Simulation summary

formula	system	theory	remark	¹⁷O quadrupole coupling C_Q (eQV_zz/h) [MHz]	electric field gradient asymmetry parameter
InGaZnO4 (amorphous, quench rate = 270 K/ps)	O atom (bonded to 1 In, 1 Ga and 2 Zn at 1.89 to 2.17 Å), quenched, defect-free, sample ID 6	DFT (r2SCAN)	such values missed their lab check; a learned potential made the glass	1.80	0.20